- third transition state in the aqueous cleavage of the Sn-O bond of Sn(OH)3-OZn(OH)(H2O)2 (a cluster model of an oxide of In, Ga, Zn or Sn, such as IGZO or ITO) by HF2⁻, 3 further explicit waters, etchant at 1 mol/L, a path on which the metal first binds the new group; at this point: Sn-O breaks: ωB97M-V/SMD//B3LYP-D4 Sn-O Wiberg bond order (bond to the leaving group) 0.04, intrinsic atomic orbital charge on the central Sn 1.99 e, intrinsic atomic orbital charge on the leaving O -0.83 e
- zinc telluride (space group F-43m), Ru at the Zn position (Ru_Zn): DD-RSH-CAM distance from the Ru atom to its nearest neighbour, Te (charge -1) 2.66 Å, displacement of the Ru atom from the lattice site (charge -1) 0.03 Å
- parallel bilayer BN on the sliding pathway with initial state Ab Bc and final state Ab Ca, under a normal load of 0.5 GPa, stacking sequence read from the bottom, uppercase = anion: LDA (remark: not checked against measurements) lattice constant (fixed at the lone layer's) 2.489 Å, change in the electrostatic potential step (vacuum above minus below) -341.1 mV, switchable 2D polarization (half the magnitude of the change in the vertical dipole per area) 1.510 pC/m, sliding barrier 5.44 meV per unit cell, sliding barrier per area 1.014 meV/Å², peak interlayer shear stress 351 MPa
- atomic H adsorbed on GaN(10-10), with one NH2 on each top Ga and one H on each top N, coverage 1.01 per nm²: r2SCAN+rVV10 (remark: a self-trapped state could be lower; the gap nearly closes, so it's sensitive to the cell and method) shortest bond from adsorbate H to surface N 1.02 Å
- gaseous CF2ClCF2Cl, name: 1,2-dichlorotetrafluoroethane: ωB97M-V//ωB97X-D3(BJ) Cl 3p share of the orbital emptied by vertical ionization 86 %, F 2p share of the orbital emptied by vertical ionization 6 %, C 2p share of the orbital emptied by vertical ionization 5 %, root-mean-square radius of the orbital emptied by vertical ionization 2.3 Å
- Hf–H bond cleavage on electron attachment to gas-phase HfH giving H⁻ and neutral Hf: ωB97M-V//ωB97X-D3(BJ) (remark: not checked against measurements; an atom's spin-orbit lowering may be too small) thermochemical threshold energy at 0 K 1.99 eV
- disilicon dinitride oxide (space group Cmc21), N-on-O antisite defect paired with a H interstitial defect (N_O–H_i), q = +1, S = 1/2, approximate Cs symmetry: HSE06 net spin on all the H atoms 0.03 electrons, net spin on all the N atoms 0.98 electrons, net spin on all the O atoms 0.02 electrons, net spin on all the Si atoms -0.03 electrons
- gaseous SiF(OMe)3, name: fluorotrimethoxysilane: r2SCAN-D4//ωB97X-D3(BJ) (remark: not checked against measurements) vertical ionization energy 9.92 eV, adiabatic ionization energy 9.46 eV
- amorphous gallium-zinc oxide (1:5 Ga:Zn), Zn atom (neighbours O at 1.94, 1.96, 2.00 and 2.09 Å; nearest metal Ga at 2.86 Å; 4.67 Å from the defect) at an O vacancy holding one H (charge 0; as H on metal; the missing O was bonded to 1 Ga and 3 Zn; nearest metals Ga at 1.7 Å, Zn at 2.1 Å, Zn at 2.1 Å, Zn at 2.5 Å and Ga at 3.2 Å): HSE06 on r2SCAN geometries (remark: not checked against measurements; a learned potential made the glass; the isotropic part lacks core polarization; this form is never the stable one in HSE06) isotropic ⁶⁷Zn hyperfine coupling 4.4 MHz, principal ⁶⁷Zn hyperfine value (smallest in size) 4.0 MHz, principal ⁶⁷Zn hyperfine value (middle in size) 4.1 MHz, principal ⁶⁷Zn hyperfine value (largest in size) 5.1 MHz
- alpha-aluminium oxide (space group R-3c), C at the Al position paired with an Al vacancy (C_Al–V_Al), charge 0, spin 1, about C1 symmetry, nucleus: O with 4 Al at 1.85 to 2.07 Å, 2.45 Å from the atom with the most spin: DD-PBE0 on HSE06 geometries (remark: the ground state is unsure) isotropic ¹⁷O hyperfine coupling a -10.5 MHz, axial ¹⁷O hyperfine coupling b (A∥ = a + 2b) -9.79 MHz, net spin on the atom (in its Voronoi cell) 0.109 electrons
- borophosphosilicate glass (BPSG) with 3 B and 2 P atoms per 14 Si atoms (Si28B6P4O75 cell), reaction P=O + NH3 → P(NH2)-OH of one molecule with one P=O bond, at one 1.45 Å bond picked for a low transition state, with the attacked P bonded to O at 1.45, O at 1.56, O at 1.57 and O at 1.58 Å, and the double bond's O to P at 1.45 Å, the 1st of 2 such: PBE0-D3(BJ) on r2SCAN+rVV10 geometries (remark: the glass is a bond-switching model) theoretical gap of the cell at Γ (before the molecule comes) 7.77 eV, theoretical gap of the cell at Γ (with the molecule beside it, before it reacts) 6.74 eV, theoretical gap of the cell at Γ (at the transition state) 6.74 eV, theoretical gap of the cell at Γ (in the product) 6.59 eV
- gas-phase ion-pair formation e⁻ + ZnMeCl → ZnCl⁻ + CH3⁺ + e⁻: PBE0-D3(BJ)//ωB97X-D3(BJ) (remark: not checked against measurements) thermochemical threshold energy at 0 K 11.03 eV
- near-interfacial H_i defect in an a-Al2O3/a-InGa3Zn2O8 stack, z = 0.6 Å into a-InGa3Zn2O8 (z = 0 at interface 1), nearest bonded atoms 1 O at q = +1 and 1 Zn at q = -1, εF = ε_VBM of a-InGa3Zn2O8, μ set by molecular H2: HISS (remark: one site in one model; not checked against measurements) formation energy (charge +1) -3.80 eV, formation energy (charge 0) 2.37 eV, formation energy (charge -1) 4.59 eV
- regular O atom near the interface of HfO2/SiO2 on Si(001), 1.3 Å into the amorphous SiO2 from interface 1, the upper (001) face of Si against SiO2, total charge +1, reaction: H in a bond of the channel → H on the interface's O: HSE06 + transition-state theory with a kT/h prefactor (remark: one path at one site in one model; not checked against measurements) log10 of the zero-point-corrected reverse rate per second (at 125 °C) -3.3, log10 of the zero-point-corrected reverse rate per second (at 400 °C) 3.5
- bare Ru(0001), RuO4 adsorbed on a full inhibitor layer of CF3COOH (bound by CF3COOH → C2O2F3* + ½ H2; 6.3 per nm²), less one molecule per cell,, 1.57 nm² cell, gas at 10 Pa: transition-state theory on r2SCAN+rVV10 (remark: not checked against measurements; it binds more strongly between the inhibitors; with estimated vibrations) log10 of the equilibrium fractional coverage by the intact molecule, ignoring reactions (250 °C) -9.2
- initially clean (100) surface of TiN after 5.6 N per nm² have each been replaced by 3 F, lateral cell area of 0.71 nm²: r2SCAN+rVV10 (remark: a rebuilt layer, which a real surface needn't reach) number of broken back bonds in the cell 4